[DFT (PBEsol)] GaAs (space group F-43m, cubic), ordered alloy with Te substituting for 1 of 8 As atoms, cell formula Ga8As7Te, SG F-43m, charge 0, tensile axis [111], other σij = 0: σ_true at 15% tensile strain = 10.2 GPa, σ_true at 16% tensile strain = 10.3 GPa, σ_true at 17.5% tensile strain = 10.1 GPa, σ_true at 20% tensile strain = 8.70 GPa
[RPBE] BaZrO3 (space group Pm-3m, cubic), cubic perovskite, ideal tensile test along [111], cell free to relax under zero stress in the other components (remark: past the first instability in r2SCAN): σ_true at 37.5% tensile strain = 44.1 GPa, σ_true at 40% tensile strain = 45.2 GPa, σ_true at 42.5% tensile strain = 46.0 GPa, σ_true at 45% tensile strain = 46.6 GPa, σ_true at 47.5% tensile strain = 46.9 GPa, σ_true at 50% tensile strain = 47.1 GPa
[RPBE] NiSi2 (space group Fm-3m), fluorite-type structure, in tension along [100], other stresses relaxed (remark: past the first instability in r2SCAN): σ_true at 70% tensile strain = 25.9 GPa
[DFT (PBEsol)] Ru (space group P63/mmc, hexagonal), ordered alloy with Nb substituting for 1 of 16 Ru atoms, cell formula Ru15Nb, SG P-6m2, charge 0, tensile axis [0001], other σij = 0: σ_true at 12.5% tensile strain = 41.0 GPa, σ_true at 15% tensile strain = 39.6 GPa
[RPBE] BeTe (space group F-43m, cubic), tensile loading in the [110] direction, uniaxial stress state: σ_true at 15% tensile strain = 9.22 GPa, σ_true at 17.5% tensile strain = 9.87 GPa, σ_true at 20% tensile strain = 10.3 GPa, σ_true at 22.5% tensile strain = 10.6 GPa, σ_true at 25% tensile strain = 10.7 GPa, σ_true at 27.5% tensile strain = 10.7 GPa
[DFT (PBEsol)] BaTiO3 (space group P4mm, tetragonal), tetragonal perovskite, [101] uniaxial tensile stress, remaining stresses relaxed to zero (remark: in r2SCAN the structure is unstable, or nearly so, even before it's strained; past the peak, where the crystal may have given way): σ_true at 12.2% tensile strain = 7.18 GPa
[DFT (r2SCAN)] TaAl3 (space group I4/mmm, tetragonal), D022 structure, uniaxial tension along [001] at a constant hydrostatic tension of 2 GPa, all other stress components relaxed, stress and strain measured from the hydrostatic state: σ_true at 1% tensile strain = 2.68 GPa, σ_true at 2.5% tensile strain = 6.49 GPa, σ_true at 5% tensile strain = 12.3 GPa, σ_true at 7.5% tensile strain = 17.3 GPa, σ_true at 10% tensile strain = 21.5 GPa, σ_true at 12.5% tensile strain = 24.9 GPa
[DFT (PBEsol)] SrF2 (space group Fm-3m, cubic), CaF2-type, under uniaxial tensile stress along [111]: σ_true at 15% tensile strain = 6.40 GPa, σ_true at 17.5% tensile strain = 6.27 GPa, σ_true at 20% tensile strain = 5.93 GPa
[DFT (PBEsol)] W (space group Im-3m), ordered alloy with Os on 1 of 16 W sites, neutral W15Os cell of symmetry Pm-3m, in tension along [100], other stresses relaxed: σ_true at 1% tensile strain = 3.88 GPa, σ_true at 2.5% tensile strain = 9.14 GPa, σ_true at 5% tensile strain = 16.5 GPa, σ_true at 7.5% tensile strain = 22.3 GPa, σ_true at 10% tensile strain = 25.6 GPa, σ_true at 11.7% tensile strain = 26.1 GPa
[RPBE] TiN (space group Fm-3m), ordered alloy with P on 1 of 8 N sites, neutral Ti8N7P cell of symmetry Fm-3m, in tension along [100], other stresses relaxed: σ_true at 13.7% tensile strain = 25.3 GPa, σ_true at 15% tensile strain = 25.3 GPa, σ_true at 17.5% tensile strain = 25.0 GPa, σ_true at 20% tensile strain = 24.4 GPa
[RPBE] RuAl (space group Pm-3m, cubic), tensile loading in the [210] direction, uniaxial stress state: σ_true at 15% tensile strain = 24.1 GPa
[DFT (r2SCAN)] Cu (space group Fm-3m, cubic), ordered alloy with W substituting for 1 of 16 Cu atoms, Cu15W (neutral, Im-3m), loaded in tension along [110] with the transverse and shear stresses relaxed: σ_true at 1% tensile strain = 1.30 GPa, σ_true at 2.5% tensile strain = 2.90 GPa, σ_true at 5% tensile strain = 4.41 GPa, σ_true at 6.2% tensile strain = 4.65 GPa, σ_true at 6.9% tensile strain = 4.70 GPa, σ_true at 7.5% tensile strain = 4.67 GPa
[DFT (PBEsol)] GeTe (space group R3m, rhombohedral), polar rhombohedral, tensile loading along [10-11] with the other five stress components relaxed: σ_true at 15% tensile strain = 3.25 GPa, σ_true at 17.5% tensile strain = 3.30 GPa, σ_true at 20% tensile strain = 3.32 GPa, σ_true at 22.5% tensile strain = 3.36 GPa, σ_true at 25% tensile strain = 3.36 GPa, σ_true at 27.5% tensile strain = 3.37 GPa
[DFT (PBEsol)] Re (space group P63/mmc, hexagonal), tensile loading in the [10-10] direction, uniaxial stress state (remark: in r2SCAN the structure is unstable, or nearly so, even before it's strained): σ_true at 15% tensile strain = 42.6 GPa, σ_true at 17.5% tensile strain = 45.9 GPa, σ_true at 20% tensile strain = 47.9 GPa, σ_true at 22.5% tensile strain = 48.5 GPa, σ_true at 25% tensile strain = 48.2 GPa, σ_true at 27.5% tensile strain = 46.2 GPa
[DFT (r2SCAN)] TiSi2 (space group P6222), C40 structure, in tension along [10-10], other stresses relaxed: σ_true at 15% tensile strain = 21.9 GPa
[DFT (PBEsol)] MgF2 (space group P42/mnm), rutile-type structure, in tension along [110], other stresses relaxed (remark: past the first instability in r2SCAN): σ_true at 10% tensile strain = 12.4 GPa, σ_true at 12.5% tensile strain = 13.3 GPa, σ_true at 15% tensile strain = 13.6 GPa, σ_true at 17.5% tensile strain = 13.2 GPa
[RPBE] ZnS (space group F-43m), in tension along [100], other stresses relaxed: σ_true at 1% tensile strain = 0.55 GPa, σ_true at 2.5% tensile strain = 1.41 GPa, σ_true at 5% tensile strain = 2.94 GPa, σ_true at 7.5% tensile strain = 4.59 GPa, σ_true at 10% tensile strain = 6.31 GPa, σ_true at 12.5% tensile strain = 8.07 GPa
[RPBE] BP (space group F-43m), in tension along [100], other stresses relaxed: σ_true at 15% tensile strain = 42.1 GPa, σ_true at 17.5% tensile strain = 47.6 GPa, σ_true at 20% tensile strain = 52.4 GPa, σ_true at 22.5% tensile strain = 56.6 GPa, σ_true at 25% tensile strain = 60.0 GPa, σ_true at 27.5% tensile strain = 62.5 GPa
[DFT (r2SCAN)] PtAl2 (space group Fm-3m, cubic), CaF2-type, under uniaxial tensile stress along [221]: σ_true at 1% tensile strain = 1.33 GPa, σ_true at 2.5% tensile strain = 3.22 GPa, σ_true at 5% tensile strain = 6.57 GPa, σ_true at 7.5% tensile strain = 9.44 GPa, σ_true at 10% tensile strain = 11.4 GPa
[RPBE] GaN (space group F-43m, cubic), tensile loading in the [100] direction, uniaxial stress state: σ_true at 30% tensile strain = 54.7 GPa, σ_true at 32.5% tensile strain = 57.0 GPa
[DFT (r2SCAN)] Mo (space group Im-3m), ordered alloy with W on 1 of 16 Mo sites, neutral Mo15W cell of symmetry Pm-3m, in tension along [100], other stresses relaxed: σ_true at 1% tensile strain = 4.21 GPa, σ_true at 2.5% tensile strain = 9.96 GPa, σ_true at 5% tensile strain = 18.2 GPa, σ_true at 7.5% tensile strain = 24.7 GPa, σ_true at 10% tensile strain = 29.4 GPa, σ_true at 12.5% tensile strain = 31.5 GPa
[DFT (PBEsol)] ZnO (space group P63mc), wurtzite structure, under a constant hydrostatic pressure of 8 GPa, in tension along [2-1-10], other stresses relaxed, stress and strain counted from the hydrostatic state: σ_true at 14.2% tensile strain = 10.5 GPa, σ_true at 14.6% tensile strain = 10.6 GPa, σ_true at 15% tensile strain = 10.6 GPa, σ_true at 15.3% tensile strain = 10.5 GPa, σ_true at 15.6% tensile strain = 10.2 GPa, σ_true at 16.2% tensile strain = 9.76 GPa
[RPBE] NbAl3 (space group I4/mmm, tetragonal), D022 structure, [001] tensile loading, all other stress components relaxed to zero: σ_true at 15% tensile strain = 24.9 GPa
[RPBE] SiO2 (space group P41212, tetragonal), α-cristobalite, uniaxial tension along [100], other stresses relaxed (remark: past the peak, where the crystal may have given way): σ_true at 34.4% tensile strain = 36.3 GPa
[RPBE] BaSnO3 (space group Pm-3m, cubic), cubic perovskite, ideal tensile test along [100], cell free to relax under zero stress in the other components (remark: past the first instability in r2SCAN): σ_true at 7.5% tensile strain = 9.96 GPa, σ_true at 10% tensile strain = 11.8 GPa, σ_true at 12.5% tensile strain = 13.1 GPa, σ_true at 15% tensile strain = 14.0 GPa, σ_true at 17.5% tensile strain = 14.5 GPa, σ_true at 20% tensile strain = 14.8 GPa
[DFT (r2SCAN)] NbN (space group Fm-3m, cubic), constant hydrostatic P = 8 GPa, tension ∥ [111], other σij relaxed, σ and ε referenced to the state under P alone (remark: in r2SCAN the structure is unstable, or nearly so, even before it's strained): σ_true at 55% tensile strain = 111.5 GPa, σ_true at 57.5% tensile strain = 110.7 GPa, σ_true at 60% tensile strain = 109.0 GPa
[RPBE] AlN (space group F-43m, cubic), tensile loading in the [110] direction, uniaxial stress state: σ_true at 1% tensile strain = 2.97 GPa, σ_true at 2.5% tensile strain = 7.06 GPa, σ_true at 5% tensile strain = 13.1 GPa, σ_true at 7.5% tensile strain = 18.1 GPa, σ_true at 10% tensile strain = 22.2 GPa, σ_true at 12.5% tensile strain = 25.5 GPa
[RPBE] Ga2O3 (space group C2/m), β-gallia-type structure, axes b < c < a, β = 104°, in uniaxial strain normal to (010), lateral lattice held: σ_true at 1.2% tensile strain = 3.41 GPa, σ_true at 3% tensile strain = 8.07 GPa, σ_true at 6% tensile strain = 14.6 GPa
[DFT (r2SCAN)] FeAl (space group Pm-3m, cubic), tensile loading in the [110] direction, uniaxial stress state (remark: a lower, probably false magnetic state was set aside; run without spin, though a magnetic state lies lower at the highest stress): σ_true at 1% tensile strain = 3.10 GPa, σ_true at 2.5% tensile strain = 7.51 GPa, σ_true at 5% tensile strain = 14.3 GPa
[RPBE] RhSi (space group P213), B20 structure, in tension along [110], other stresses relaxed (remark: past the peak, where the crystal may have given way): σ_true at 8.8% tensile strain = 10.0 GPa
[DFT (r2SCAN)] CaO (space group Fm-3m, cubic), tensile loading in the [100] direction, uniaxial stress state: σ_true at 1% tensile strain = 1.94 GPa, σ_true at 2.5% tensile strain = 4.43 GPa, σ_true at 5% tensile strain = 7.61 GPa, σ_true at 7.5% tensile strain = 9.85 GPa
[DFT (r2SCAN)] ZnSe (space group F-43m, cubic), tensile loading in the [111] direction, uniaxial stress state: σ_true at 1% tensile strain = 1.02 GPa, σ_true at 2.5% tensile strain = 2.54 GPa, σ_true at 5% tensile strain = 4.98 GPa, σ_true at 7.5% tensile strain = 7.17 GPa, σ_true at 10% tensile strain = 9.01 GPa, σ_true at 12.5% tensile strain = 10.1 GPa